First-principles data

1. P-6m2 MoP(0001) on P63/mmc Nb2AlC(0001), fit 2: r2SCAN+rVV10 work of separation 6.17 J m-2, smallest cross-interface atomic separation 2.90 angstrom, contact potential difference -0.562 eV